Within DD-RSH-CAM, interstitial copper (Cu$_{\mathrm{i}}$) in ZnSe is found to have a distance from the Cu atom to its nearest neighbour, Se (charge +1) of 2.48 Å.